First-principles data

Compound; Symmetry; System; Method; Remark; Result
a-ZrO2/a-Al2O3 stack; -; "Zr atom (bonded to 5 O at 2.05 to 2.14 Å; 2.5 Å from the defect's centre; 0.9 Å into the amorphous ZrO2 from the interface) at an O vacancy (charge -1; spin moment 1 μB; 1.9 Å into the amorphous ZrO2 from the interface) in a stack"; HSE06 ΔSCF; "atoms' shifts narrowly missed their lab check; one small model of the interface; the mean of any spin-split line"; Zr 3d chemical shift from the average binding energy in the bulk-like region of the amorphous ZrO2 in the absence of the defect -2.11 eV
Ru (ruthenium); P6_3/mmc, No. 194; random distribution of V on the Ru sublattice, 12.0 per 100 lattice sites; GGA-PBEsol; -; density of states at the Fermi level 0.85 states/(eV atom)